First-principles data

[HSE06] interstitial H near the interface of SiO2 on Si0.5Ge0.5(001) strained to Si, 2.1 Å into the Si0.5Ge0.5 from interface 1, bonded to 2 Si at charge +1, bonded to 1 Si at charge -1 (remark: one site in one model): total spin magnetic moment (q = 0) = 1 μB, minimum bond length at the H atom (H–Si bond), charge state 0 = 1.488 Å, IAO atomic charge of H for the defect in charge state 0 = -0.14 e, Hirshfeld spin on the main spin-bearing atom, Si, q = 0 = 0.51 μB
[HSE06] an adatom of Bi on free-standing monolayer 2H-WS2 (remark: such sites, shapes and spins missed their lab check): total spin magnetization for charge state +1 = 2 μB, d_min(Bi–S) in charge state +1 = 2.60 Å, Bi atom height h relative to the outer atomic plane of the sheet at charge +1 = 2.56 Å, Bi Bader charge, charge state +1 = 0.67 e, total spin magnetization for charge state 0 = 3 μB, d_min(Bi–S) in charge state 0 = 4.01 Å
[HSE06] interstitial H near the interface of SiO2 on Si0.75Ge0.25(110) strained to Si, 5.2 Å into the amorphous SiO2 from interface 2, bonded to 1 O at charge +1, bonded to 1 Si at charge -1 (remark: one site in one model): total spin magnetic moment (q = 0) = 1 μB, IAO atomic charge of H for the defect in charge state 0 = 0.00 e, Hirshfeld spin on the main spin-bearing atom, H, q = 0 = 0.80 μB
[HSE06] threefold-coordinated Ge site (two Ge neighbors, one O neighbor) with H added to its dangling bond near the HfO2/Ge(001) boundary, in the germanium layer, 0.3 Å away from interface 2 with HfO2, bottom (001) face (remark: one site in one model): total spin magnetic moment (q = 0) = 0.00 μB
[HSE06] S-for-Ga substitution in a freestanding monolayer of GaS (remark: such sites, shapes and spins missed their lab check): total spin magnetization for charge state +1 = 0.0 μB, total spin magnetization for charge state 0 = 1 μB, total spin magnetization for charge state -1 = 0.0 μB, total spin magnetization for charge state -2 = 1 μB
[HSE06] V_O near the a-Al2O3/a-In3GaZn2O8 interface, at a depth of 3.2 Å in amorphous Al2O3 from interface 1, 3-fold coordinated by Al (remark: one site in one model): total spin magnetic moment (q = +2) = 0.00 μB, shortest distance between Al atoms on opposite sides of the vacancy, charge state +2 = 3.31 Å
[HSE06] O interstitial near the amorphous HfO2/amorphous InGaZn4O7 interface, 0.5 Å into the amorphous InGaZn4O7 from interface 1, bonded to 1 Ga + 1 Hf + 1 O at charge 0, bonded to 1 Ga + 1 Hf + 2 Zn at charge -2 (remark: one site in one model): total spin magnetic moment (q = 0) = 0.00 μB, shortest bond length of the O atom, to O, charge state 0 = 1.448 Å, IAO atomic charge of O for the defect in charge state 0 = -0.48 e
[HSE06] interstitial H near the interface of Al2O3 on As-terminated In0.5Ga0.5As(001), 9.2 Å into the In0.5Ga0.5As from interface 1, the upper As-terminated (001) face of In0.5Ga0.5As against Al2O3, bonded to 1 As + 1 In at charge +1, bonded to 1 Ga at charge -1 (remark: one site in one model; its depth differs with its charge): total spin magnetic moment (q = -1) = 0.00 μB, minimum bond length at the H atom (H–Ga bond), charge state -1 = 1.656 Å, IAO atomic charge of H for the defect in charge state -1 = -0.18 e
[HSE06] an adatom of K on free-standing monolayer 2H-MoTe2 (remark: such sites, shapes and spins missed their lab check): total spin magnetization for charge state +1 = 0.0 μB, d_min(K–Te) in charge state +1 = 3.56 Å, K atom height h relative to the outer atomic plane of the sheet at charge +1 = 2.90 Å, K Bader charge, charge state +1 = 0.90 e, d_min(K–Te) in charge state 0 = 3.42 Å, K atom height h relative to the outer atomic plane of the sheet at charge 0 = 2.73 Å
[HSE06] O vacancy near the interface of Hf0.5Zr0.5O2/SiO2 on Si(001), 1.7 Å into the amorphous SiO2 from interface 3, the second interface of SiO2 with Hf0.5Zr0.5O2, at a site bonded to 2 Si (remark: one site in one model): total spin magnetic moment (q = 0) = 0.00 μB, shortest distance between Si atoms on opposite sides of the vacancy, charge state 0 = 2.49 Å
[HSE06] O vacancy with added H and F near the a-Al2O3/a-InGaZnO4 interface, depth in a-InGaZnO4 = 2.4 Å, relative to interface 1 (remark: one site in one model): total spin magnetic moment (q = +2) = 0.00 μB
[HSE06] B_P substitutional impurity in free-standing 2D black phosphorus (phosphorene) (remark: such sites, shapes and spins missed their lab check): total spin magnetization for charge state 0 = 0.0 μB, d_min(B–P) in charge state 0 = 1.84 Å, B Bader charge, charge state 0 = 0.57 e, total spin magnetization for charge state -1 = 1 μB, d_min(B–P) in charge state -1 = 1.91 Å, B Bader charge, charge state -1 = 0.57 e
[HSE06] an O vacancy near the interface of amorphous ZrO2 on amorphous SiO2, 2.7 Å into the amorphous ZrO2 from interface 1, at a site bonded to 3 Zr (remark: one site in one model): total spin magnetic moment (q = +2) = 0.00 μB, shortest distance between Zr atoms on opposite sides of the vacancy, charge state +2 = 3.49 Å
[HSE06] near-interfacial H_i defect in the SiO2-on-Si(001) structure (model #3), within amorphous SiO2, 0.5 Å off interface 1, attached to 1 Si in charge state q = +1, to 1 Si in charge state q = -1 (remark: one site in one model): total spin magnetic moment (q = -1) = 0.00 μB, minimum bond length at the H atom (H–Si bond), charge state -1 = 1.488 Å, IAO atomic charge of H for the defect in charge state -1 = -0.18 e
[HSE06] O interstitial near the amorphous HfO2/amorphous In3GaZn2O8 interface, 1.8 Å into the amorphous In3GaZn2O8 from interface 1, bonded to 1 Hf + 1 O at charge +2, bonded to 1 Hf + 2 Zn at charge -2 (remark: one site in one model; its depth differs with its charge): total spin magnetic moment (q = -1) = 1 μB, minimum bond length at the O atom (O–Zn bond), charge state -1 = 2.087 Å, IAO atomic charge of O for the defect in charge state -1 = -0.65 e, Hirshfeld spin on the main spin-bearing atom, O, q = -1 = 0.79 μB
[HSE06] H interstitial near the amorphous Al2O3/amorphous InGaZn4O7 interface, on the a-InGaZn4O7 side, 6.9 Å from interface 2, bonds: 1 O at charge +1, 1 In and 1 Zn at charge -1 (remark: one site in one model): total spin magnetic moment (q = +1) = 0.00 μB, minimum bond length at the H atom (H–O bond), charge state +1 = 0.968 Å, IAO atomic charge of H for the defect in charge state +1 = 0.38 e
[HSE06] missing O atom with N added, near the boundary of amorphous SiO2 on amorphous InGaZnO4, depth in a-InGaZnO4 = 1.3 Å, relative to interface 1 (remark: one site in one model): total spin magnetic moment (q = +2) = 1 μB, minimum bond length at the N atom (N–O bond), charge state +2 = 1.344 Å, IAO atomic charge of N for the defect in charge state +2 = -0.29 e, Hirshfeld spin on the main spin-bearing atom, N, q = +2 = 0.67 μB
[HSE06] O vacancy near the monoclinic-HfO2(001)/amorphous-SiO2 interface, site bonded to 4 Hf atoms, 2.5 Å on the monoclinic HfO2 side of interface 1 (remark: one site in one model): total spin magnetic moment (q = -2) = 0.00 μB, shortest distance between Hf atoms on opposite sides of the vacancy, charge state -2 = 3.11 Å
[HSE06] interstitially incorporated H close to where the HfO2/SiO2 stack meets a strained Si0.75Ge0.25(001) layer pseudomorphic to Si, 0.6 Å into the amorphous SiO2 from interface 4, the lower (001) face of Si0.75Ge0.25 against SiO2, bonded to 2 Si at charge +1, bonded to 1 Si at charge -1 (remark: one site in one model; its depth differs with its charge): total spin magnetic moment (q = +1) = 0.00 μB, minimum bond length at the H atom (H–Si bond), charge state +1 = 1.578 Å, IAO atomic charge of H for the defect in charge state +1 = -0.11 e
[HSE06] Al adatom defect in free-standing monolayer InSe (remark: the same atoms are lower as another defect; such sites, shapes and spins missed their lab check): total spin magnetization for charge state +2 = 1 μB, d_min(Al–Se) in charge state +2 = 2.51 Å, Al atom height h relative to the outer atomic plane of the sheet at charge +2 = 1.14 Å, Al Bader charge, charge state +2 = 1.53 e, total spin magnetization for charge state +1 = 0.0 μB, d_min(Al–Se) in charge state +1 = 2.92 Å
[HSE06] Bi adsorbed on free-standing single-layer 2H-WSe2 (remark: such sites, shapes and spins missed their lab check): total spin magnetization for charge state +1 = 2 μB, d_min(Bi–Se) in charge state +1 = 2.71 Å, Bi atom height h relative to the outer atomic plane of the sheet at charge +1 = 2.63 Å, Bi Bader charge, charge state +1 = 0.57 e, total spin magnetization for charge state 0 = 3 μB, total spin magnetization for charge state -1 = 2 μB
[HSE06] an N vacancy near the interface of Si3N4 on Si(001), 0.5 Å into the Si from interface 2, at a site bonded to 3 Si (remark: one site in one model): total spin magnetic moment (q = +1) = 0.00 μB, shortest distance between Si atoms on opposite sides of the vacancy, charge state +1 = 2.36 Å
[HSE06] Si vacancy near the heterointerface of Si0.5Ge0.5 coherently grown on Si(001), Si0.5Ge0.5 side of interface 1, d = 4.9 Å, NN = 2 Ge + 2 Si (remark: one site in one model): total spin magnetic moment (q = 0) = 0.00 μB, shortest distance between Si atoms on opposite sides of the vacancy, charge state 0 = 2.81 Å
[HSE06] N substitutional at the S site of freestanding single-layer 1T-ZrS2 (remark: a carrier spreads over the cell; such sites, shapes and spins missed their lab check): total spin magnetization for charge state 0 = 1 μB, d_min(N–Zr) in charge state 0 = 2.04 Å, N Bader charge, charge state 0 = -1.59 e